{"compound": "[Pd(NO3)(OH)(H2O)2] (solvent: water)", "system": "square planar, singlet, ligand bound by 1 O; ligand, in any protonation state: nitrate", "method": "B3LYP-D4/C-PCM with no outer waters", "r(Pd–O_lig) [Å]": 2.040, "Pd–OH bond length [Å]": 1.955, "distance from Pd to the nearest coordinated water oxygen [Å]": 2.076, "maximum Pd–O distance to coordinated water [Å]": 2.105}